Formula & Functional & Remark & Young's modulus [GPa] & Mean coordination & Mean bond length [Å] & Formation energy [eV/atom] & Pressure [GPa] \\
\hline
glassy B$_{69}$C$_{31}$ (2.101 g/cc) & r²SCAN+rVV10 & a learned potential made the glass & 258.952 & 4.553 & 1.702 & 0.335 & -6.892 \\